{"compound": "GdIr2", "space_group": "P6_3/mmc, no. 194", "method": "DFT (r2SCAN)", "density [g/cm³]": 16.65, "energy above competing phases [meV/atom]": 11, "cohesive energy [eV/atom]": 6.91, "states at Fermi level [per eV per atom]": 0.22}
{"compound": "NiPdS2", "space_group": "P4_2/m, no. 84", "method": "DFT (PBE)", "density [g/cm³]": 5.87, "cohesive energy [eV/atom]": 4.01, "states at Fermi level [per eV per atom]": 0.05}
{"compound": "full-Heusler Co2TaSi", "method": "DFT (r2SCAN)", "density [g/cm³]": 10.85, "cohesive energy [eV/atom]": 5.87, "states at Fermi level [per eV per atom]": 0.261}
{"compound": "TiO2-II", "space_group": "Pbcn", "method": "DFT (r2SCAN)", "density [g/cm³]": 4.33, "cohesive energy [eV/atom]": 6.77, "measured": "density = 4.33 g/cm³ (columbite TiO2-II); TiO2 (phase not stated): cohesive energy = 456 kcal/mol (total bonding energy per mole of formula units)"}
{"compound": "Pt3Ag3In8Al4", "space_group": "P4/mmm, no. 123", "method": "DFT (r2SCAN)", "density [g/cm³]": 8.43, "cohesive energy [eV/atom]": 3.71, "states at Fermi level [per eV per atom]": 0.369}
{"compound": "V2MoO8", "space_group": "P1, no. 1", "method": "r2SCAN+rVV10", "density [g/cm³]": 3.80, "energy above competing phases [meV/atom]": 49, "cohesive energy [eV/atom]": 5.82}
{"compound": "Bi2O2S", "space_group": "Amm2", "method": "r2SCAN+D4", "density [g/cm³]": 8.44, "energy above competing phases [meV/atom]": 53}
{"compound": "mixed-valence perovskite CsAuI3", "method": "r2SCAN+rVV10", "density [g/cm³]": 5.83, "energy above competing phases [meV/atom]": -46, "cohesive energy [eV/atom]": 2.61}
{"compound": "U2Pt2Sn", "space_group": "P4/mbm, no. 127", "method": "DFT (r2SCAN)", "density [g/cm³]": 14.45, "energy above competing phases [meV/atom]": -30, "cohesive energy [eV/atom]": 5.94, "states at Fermi level [per eV per atom]": 0.91}
{"compound": "CdI2-type NiTe2", "method": "r2SCAN+rVV10", "density [g/cm³]": 7.68, "cohesive energy [eV/atom]": 3.55, "states at Fermi level [per eV per atom]": 0.52, "measured": "density = 7.74 g/cm³ (CdI2 type, powder, X-ray density)"}
{"compound": "Na3MgF5", "space_group": "P6_3/mcm, no. 193", "method": "DFT (r2SCAN)", "density [g/cm³]": 3.02, "cohesive energy [eV/atom]": 4.17}
{"compound": "ZrSnF6", "space_group": "Cmme, no. 67", "method": "r2SCAN+rVV10", "density [g/cm³]": 4.88, "energy above competing phases [meV/atom]": 7, "cohesive energy [eV/atom]": 5.31, "measured": "ZrSnF6 (phase not stated): density = 4.21 g/cm³ (298 K)"}